Calculated properties

The (111) surface of GdCu in Pm-3m (ending in half a plane of Cu over Gd) was studied in r²SCAN, where its outer atoms move out from slab middle (Cu) equals -0.49 Å. a (001)-oriented Ba$_{3}$GaO surface in No. 62 (2 Ba termination above Ba) was studied in r2SCAN+rVV10, where its outer atoms move out from slab middle (Ba) equals -0.34 Å.